DFT results

formula & system & theory & remark & net growth per cycle (GPC) of Mo at 100 °C [atoms/nm²] & net growth per cycle (GPC) of Mo at 200 °C [atoms/nm²] & net growth per cycle (GPC) of Mo at 300 °C [atoms/nm²] & net growth per cycle (GPC) of Mo at 400 °C [atoms/nm²] \\
\hline
thermal ALD of Mo on Mo(110) from MoOCl3, then O2, then NH3 & doses: 10 Pa for 2 s then 100 Pa for 10 s then 100 Pa for 10 s, with 5 s purges & a mean-field microkinetic model on r2SCAN+rVV10//rev-vdW-DF2 (worse than guessing on published processes) & this model missed its lab check; saturation is unsure, as dense layers rebuild the surface; no growth of Mo, with solid MoO2 favoured; that may be false, as this functional puts deposition too far uphill & 0.00 & 0.00 & 0.00 & 0.00 \\